Simulation summary

Formula  Space group  Method  Result
MoZrScO$_{6}$  P4$_{2}$nm  r2SCAN+U  electrons per atom (filled shells, O 2p) 4.9; band centre from the valence band top (filled shells, O 2p) -3.25 eV
ZnRh$_{2}$Sr  R$\bar{3}$m  r²SCAN  unscreened plasma energy of free electrons 2.56 eV; least unscreened plasma energy over polarisations 1.27 eV; lowest plasmon 6.38 eV; sunlight absorbed by an opaque piece 48 %; daylight through a 10 nm film 37 %; width of hyperbolic range 0.00 eV
Ag$_{2}$Pd$_{8}$Fe  C2/m  r²SCAN  states at the Fermi level per eV per atom of its element (Fe 3d) 0.38; states at the Fermi level per eV per atom of its element (Pd 4d) 0.68; states at the Fermi level per eV per atom of its element (Ag 4d) 0.081
Ni$_{6}$TiGe  P4/mmm  r²SCAN  bulk modulus 214 GPa
GaFe$_{4}$Ti  F$\bar{4}$3m  r²SCAN  mean Bader basin volume (Ti) 10.4 Å³; mean Bader basin volume (Fe) 12.8 Å³; mean Bader basin volume (Ga) 14.8 Å³
GaInZn$_{3}$O$_{6}$  Cm  r2SCAN+SOC  valence spin splitting 6 meV; conduction spin splitting 0.00 meV
MnMg$_{4}$Se$_{5}$  Cm  r2SCAN+rVV10  distance to the next valence band of its spin 0.00 eV
LN-type TiZnO$_{3}$  -  r²SCAN  quadrupole coupling size (Ti) 10.9 MHz; highest NQR line (Ti) 2.33 MHz; field gradient Vzz (O) -2.67 ×10²¹ V/m²; field gradient's asymmetry (O) 0.73; quadrupole coupling size (O) 1.65 MHz; highest NQR line (O) 0.457 MHz